Calculated properties

hexagonal cesium magnesium chloride (CsMgCl$_{3}$) (space group P6$_{3}$/mmc), at 300 K by r²SCAN+rVV10 -> cubic-to-harmonic force ratio in percent at classical thermal displacements 22, four-phonon scattering as a percentage of all scattering of heat-carrying phonons 22, coherence contribution to lattice thermal conductivity in percent 9
trigonal lithium hexahydroxoplatinate(IV) (Li$_{2}$Pt(OH)$_{6}$) (space group P$\bar{3}$), electrons in the conduction band by HSE06 with spin–orbit coupling -> (S²σ/τ)_max at T = 300 K 18 ×10¹⁰ W/(m K² s), (S²σ/τ)_max at T = 600 K 41 ×10¹⁰ W/(m K² s), (S²σ/τ)_max at T = 900 K 61 ×10¹⁰ W/(m K² s)
YAlO3 (space group Pnma), holes by HSE06 with spin–orbit coupling -> absolute Seebeck coefficient S(T = 600 K) at doping level N = 1e+18 cm⁻³ 781 μV/K, absolute Seebeck coefficient S(T = 600 K) at doping level N = 1e+19 cm⁻³ 583 μV/K, absolute Seebeck coefficient S(T = 600 K) at doping level N = 1e+20 cm⁻³ 388 μV/K, absolute Seebeck coefficient S(T = 600 K) at doping level N = 1e+21 cm⁻³ 207 μV/K
Bi3NbO7 (space group P-1) by DFT (r2SCAN) -> calculated band gap 2.8 eV
monoclinic MgO$_{5}$SiTi (space group Cc) by DFT (r2SCAN) (remark: signs depend on the cell's orientation) -> second-order NLO tensor element d$_{33}$ 9.94 pm/V, second-order NLO tensor element d$_{13}$ -3.94 pm/V, second-order NLO tensor element d$_{31}$ 3.33 pm/V, second-order NLO tensor element d$_{12}$ 0.95 pm/V, second-order NLO tensor element d$_{32}$ 0.84 pm/V, second-order NLO tensor element d$_{11}$ -0.59 pm/V
orthorhombic BeF$_{4}$H$_{4}$LiN (space group Pna2$_{1}$) by DFT (r2SCAN) -> frequency of the most intense IR-active phonon 3282 cm⁻¹, IR intensity of the most intense mode 892 km/mol, total IR intensity 5321 km/mol, ω$_{LO}$,max 3462 cm⁻¹
Na3Mn(CO3)(PO4) (space group P21/m) by r²SCAN+U (remark: without LO-TO splitting) -> highest optical phonon frequency at Γ 1525 cm⁻¹
monoclinic CaS$_{2}$Sn (space group P2$_{1}$/m), at 300 K by r²SCAN+rVV10 -> cubic-to-harmonic force ratio in percent at classical thermal displacements 22, four-phonon scattering as a percentage of all scattering of heat-carrying phonons 17, coherence contribution to lattice thermal conductivity in percent 11
monoclinic ordered Mg$_{0.5}$Zn$_{0.5}$S (space group Cm), holes by HSE06 with spin–orbit coupling -> absolute Seebeck coefficient S(T = 600 K) at doping level N = 1e+18 cm⁻³ 721 μV/K, absolute Seebeck coefficient S(T = 600 K) at doping level N = 1e+19 cm⁻³ 523 μV/K, absolute Seebeck coefficient S(T = 600 K) at doping level N = 1e+20 cm⁻³ 328 μV/K, absolute Seebeck coefficient S(T = 600 K) at doping level N = 1e+21 cm⁻³ 150 μV/K
monoclinic KP$_{2}$S$_{6}$Sb (space group P2$_{1}$) by DFT (r2SCAN) -> ΔH$_{f}$ -0.6 eV atom⁻¹
β-copper iodide (space group P$\bar{3}$m1) by r²SCAN+rVV10 and r²SCAN -> mean energy of the longitudinal polar phonons 13 meV
monoclinic nickel phosphorus trisulfide (NiPS$_{3}$) (space group C2/m), at 600 K by r²SCAN+rVV10 -> cutoff frequency for 50% of the phonon heat transport 58 cm⁻¹, cutoff frequency for 90% of the phonon heat transport 122 cm⁻¹